{"compound": "Cu2B2O5", "space_group": "P-1", "method": "r²SCAN", "theoretical density [g/cm³]": 4.14, "formation energy ΔEcp relative to the most competing phases [meV per atom]": 92, "cohesion energy [eV atom⁻¹]": 5.52}
{"compound": "K2VO2(AsO4)", "space_group": "P1", "method": "G0W0 with the Bethe-Salpeter equation (from r2SCAN)", "calculated Eg^opt (G0W0+BSE) [eV]": 3.26, "lowest direct excitonic transition energy from G₀W₀ and the Bethe–Salpeter equation [eV]": 3.27, "calculated exciton binding energy Eb accounted for in the optical band gap [eV]": 2.40}
{"compound": "Ta3O7F", "space_group": "Cmmm", "method": "r²SCAN", "r2SCAN-calculated ε_inf": 5.19}
{"compound": "Ba2Be2HfO6", "space_group": "C2/m", "method": "r²SCAN", "formation energy per atom [eV atom⁻¹]": -3.23}
{"compound": "RhO(OH)", "space_group": "R3m", "system": "no spin", "method": "r²SCAN", "mean atomic volume [Å3/atom]": 9.3}
{"compound": "HfNbI6", "space_group": "P-62m", "system": "spin polarization neglected", "method": "r2SCAN+D4", "formation energy per atom [eV atom⁻¹]": -0.80}
{"compound": "Lu2SeO6", "space_group": "P321", "method": "HSE06", "mean atomic volume [Å3/atom]": 12.2}
{"compound": "GdSc2Be3Si3", "space_group": "P-6m2", "method": "r²SCAN", "formation energy per atom [eV atom⁻¹]": -0.63}
{"compound": "Li6Mn4As5", "space_group": "C2", "method": "r²SCAN", "mean atomic volume [Å3/atom]": 18.1}
{"compound": "CeCuNTe", "space_group": "P4/nmm", "method": "r²SCAN", "net spin moment [μ_B/atom]": 0.00}
{"compound": "TiMn2Pt3Sb3", "space_group": "Amm2", "method": "r²SCAN", "mean atomic volume [Å3/atom]": 18.8}
{"compound": "Cs2PbHgF6", "space_group": "R-3", "method": "r2SCAN+rVV10", "calculated lowest direct bandgap [eV]": 3.27}